Calculated properties

With PBEsol, we obtain for ordered GeS0.5Te0.5(010) (No. 8) (film thickness 8.1 Å) a valence band maximum below the vacuum level of 4.98 eV. With HSE06, we obtain for a two-dimensional crystal of MoSSe (No. 156) (number of layers: 1) (remark: doubtful) a valence band maximum below the vacuum level of 5.70 eV. Calculations on the (001) surface of AgO (I41/a) (11.5 Å film) with PBE yield a valence band maximum below the vacuum level of 5.79 eV. Calculations on the (010) surface of Cu2GeSe3 (Cc) (11.9 Å film) with PBE yield a valence band maximum below the vacuum level of 4.78 eV.